r2SCAN predicts that V_O with 2 added H near the a-SiO$_2$/a-InGaZnO$_4$ interface (3.3 Å into the amorphous InGaZnO4 from interface 1) (remark: one site in one model; includes a wider rearrangement of the stack; a lower structure may be missing; the passivant doesn't stay bonded at the defect; an unsure charge correction; not checked against measurements) has a binding energy (positive if bound) relative to 2 separate atoms of interstitial H 6.0 Å into the amorphous InGaZnO4 (Fermi level at the VBM of amorphous InGaZnO4) of -0.60 eV, a binding energy (positive if bound) relative to 2 separate atoms of interstitial H 6.0 Å into the amorphous InGaZnO4 (Fermi level at mid-gap of amorphous InGaZnO4) of -0.60 eV and a binding energy (positive if bound) relative to 2 separate atoms of interstitial H 6.0 Å into the amorphous InGaZnO4 (Fermi level at the CBM of amorphous InGaZnO4) of -0.60 eV.